Task: estimate the r2SCAN+rVV10 result for a film of delafossite PtCoO2(0001) on rhombohedral alumina(11-23), lattice match 2.
Answer: shortest distance across 2.12 Å and interface dipole 1.78 eV

Task: estimate the r2SCAN+rVV10 result for P-3m1 Sb2Te(0001) on Pmna PdP2O6(210).
Answer: shortest distance across 2.63 Å and interface dipole -3.04 eV

Task: estimate the r2SCAN+rVV10 result for P-3m1 PdTe2(0001) on P63mc CdS(10-10).
Answer: shortest distance across 3.00 Å and interface dipole -0.563 eV

Task: estimate the r2SCAN+rVV10 result for a film of face-centered cubic silver(111) on monoclinic lanthanum disilicate (001).
Answer: shortest distance across 2.32 Å and interface dipole 0.354 eV

Q: What does r2SCAN+rVV10 give for a film of NiAs-type rhodium monotelluride (10-10) on cubic strontium sulfide (100)?
A: The shortest distance across is 3.23 Å and the interface dipole is 0.719 eV.

Task: estimate the r2SCAN+rVV10 result for a film of rhombohedral CuRhO2(01-12) on silicon carbide (100) (F-43m).
Answer: shortest distance across 1.68 Å

Q: What does r2SCAN+rVV10 give for a film of monoclinic Pd5B2(100) on hexagonal gallium nitride (11-20)?
A: The shortest distance across is 1.45 Å and the interface dipole is 0.351 eV.

Q: What does r2SCAN+rVV10 give for a film of NaTl-type LiGa(100) on hexagonal aluminum nitride (10-10)?
A: The shortest distance across is 1.91 Å and the interface dipole is -0.165 eV.

Task: estimate the r2SCAN+rVV10 result for a film of tetragonal lanthanum oxychloride (001) on cubic copper niobium selenide (100).
Answer: shortest distance across 2.35 Å

Task: estimate the r2SCAN+rVV10 result for a film of hexagonal niobium nitride (10-10) on hexagonal beryllium oxide (11-20).
Answer: shortest distance across 2.80 Å and interface dipole -0.106 eV

Q: What does r2SCAN+rVV10 give for P4/mbm V3B2(100) on P42/mnm GeO2(100), fit 3?
A: The shortest distance across is 1.39 Å and the interface dipole is -1.59 eV.

Q: What does r2SCAN+rVV10 give for a film of rhombohedral PdCoO2(01-15) on cubic sodium chloride (100)?
A: The shortest distance across is 2.45 Å and the interface dipole is 0.879 eV.

Q: What does r2SCAN+rVV10 give for a film of cubic TbHg(110) on cubic gallium phosphide (110)?
A: The shortest distance across is 2.85 Å and the interface dipole is -0.970 eV.

Q: What does r2SCAN+rVV10 give for a film of cementite-type Cr3C(001) on cubic calcium oxide (100)?
A: The shortest distance across is 2.07 Å and the interface dipole is 3.52 eV.

Q: What does r2SCAN+rVV10 give for a film of MoSi2-type TaNi2(001) on hexagonal gallium nitride (10-10)?
A: The shortest distance across is 1.87 Å and the interface dipole is 0.600 eV.

Q: What does r2SCAN+rVV10 give for a film of hexagonal cobalt(0001) on rhombohedral magnesium titanate (0001)?
A: The shortest distance across is 2.74 Å and the interface dipole is 1.43 eV.

Task: estimate the r2SCAN+rVV10 result for a film of fcc platinum(110) on hexagonal gallium nitride (11-20), lattice match 2.
Answer: shortest distance across 2.07 Å and interface dipole 0.594 eV

Task: estimate the r2SCAN+rVV10 result for P3221 SiO2(10-10) on R-3m Ge4As2Te7(0001).
Answer: shortest distance across 2.27 Å

Q: What does r2SCAN+rVV10 give for a film of cubic yttrium dihydride (110) on hexagonal gallium nitride (11-20), lattice match 3?
A: The shortest distance across is 1.71 Å and the interface dipole is -2.43 eV.

Q: What does r2SCAN+rVV10 give for a film of fcc gold(110) on rhombohedral alumina(01-12), lattice match 2?
A: The shortest distance across is 2.34 Å and the interface dipole is 0.656 eV.

Task: estimate the r2SCAN+rVV10 result for Fm-3m Cu(110) on R-3m B6P(10-11).
Answer: shortest distance across 2.01 Å and interface dipole -1.07 eV

Q: What does r2SCAN+rVV10 give for a film of cubic lanthanum antimonide (100) on cubic cadmium fluoride (111)?
A: The shortest distance across is 2.36 Å and the interface dipole is -0.863 eV.

Task: estimate the r2SCAN+rVV10 result for Fm-3m Ag(111) on Aea2 Si2CN4(100).
Answer: shortest distance across 2.30 Å and interface dipole -0.773 eV

Task: estimate the r2SCAN+rVV10 result for a film of cubic thorium mononitride (111) on hexagonal gallium nitride (0001)A.
Answer: shortest distance across 2.28 Å and interface dipole -2.31 eV